Simulation summary

Within r2SCAN meta-GGA, Cr3Fe3Si2P (P-62m) is found to have a formation enthalpy of -0.26 eV per atom.
Within r²SCAN+rVV10, MoO₇Si₂ (P2₁) is found to have a formation enthalpy of -2.64 eV per atom.
Within r²SCAN+rVV10, BaNaSb (P6̄2m) is found to have a formation enthalpy of -1.07 eV per atom.
N₄Ta₂Zn (P4₁22) was studied in r2SCAN meta-GGA, where its formation enthalpy equals -0.87 eV per atom.
O₄SnTi (Cmmm) was studied in r²SCAN+rVV10, where its formation enthalpy equals -2.64 eV per atom.
Be₃Co₅Rh₄ (P4/mmm) was studied in r2SCAN meta-GGA, where its formation enthalpy equals -0.32 eV per atom.
CoGePd (Cmcm) was studied in DFT (PBEsol), where its formation enthalpy equals -0.26 eV per atom.
In3Te4Br (C2) was studied in r²SCAN+rVV10, where its formation enthalpy equals -0.47 eV per atom.
Within r2SCAN meta-GGA, Nb4Si (R-3c) (no spin) is found to have a formation enthalpy of -0.35 eV per atom.
Within r2SCAN meta-GGA, La₃SbSe₄Sr (P2/m) is found to have a formation enthalpy of -2.10 eV per atom.
BaYZrPdAu (P4/nmm) was studied in r2SCAN meta-GGA, where its formation enthalpy equals -0.60 eV per atom.
Al2Ge3N4 (Pca21) was studied in r2SCAN meta-GGA, where its formation enthalpy equals -0.69 eV per atom.